First-principles data

| Compound | Space group | Functional | Heat of formation [eV/atom] | observed |
|---|---|---|---|---|
| sodium indium iodide (NaInI4) | No. 14 | r2SCAN+rVV10 | -0.90 | - |
| FePt2Be | P4/mmm | DFT-r2SCAN | -0.57 | - |
| rubidium palladium bromide (Rb3PdBr6) | No. 14 | r2SCAN+rVV10 | -1.31 | - |
| barium zirconium oxide (Ba2ZrO3) | No. 71 | DFT-r2SCAN | -2.88 | - |
| Sc3Ni8Sn intermetallic | No. 160 | DFT-r2SCAN | -0.44 | - |
| Ra2Y(BO3)2Cl | No. 11 | DFT-r2SCAN | -3.15 | - |
| La3Ag3Ga intermetallic | No. 12 | DFT-r2SCAN | -0.35 | - |
| Cr2Pt9Ag intermetallic | No. 123 | DFT-r2SCAN | -0.23 | - |
| C3H8CaNO7P | P21 | r2SCAN+rVV10 | -1.29 | - |
| magnesium chromium fluoride (MgCrF5) | No. 71 | r2SCAN+U | -3.30 | - |
| potassium manganese nitride (K3MnN3) | No. 12 | DFT-r2SCAN | -0.31 | - |
| strontium rhodium phosphide (SrRh2P2) | No. 154 | DFT-r2SCAN | -1.10 | - |
| MnNiRhZn intermetallic | No. 216 | DFT-r2SCAN | -0.37 | - |
| α-ThSi2-type LaSi2 | I41/amd | DFT-r2SCAN | -0.70 | formation enthalpy = -183 kJ/mol (298 K) |
| magnesium nickel zinc germanide (Mg2Ni4ZnGe3) | No. 115 | DFT-r2SCAN | -0.23 | - |
| sodium gold neptunium selenide (NaAuNpSe3) | No. 63 | r2SCAN+rVV10 | -1.16 | - |